Q: What does r2SCAN give for PbBAsO5 (P31)?
A: The volume is 13 Å³ per atom.

Q: What does r2SCAN give for the calcium titanium oxide Ca3Ti2O7 (#139)?
A: The volume is 12 Å³ per atom.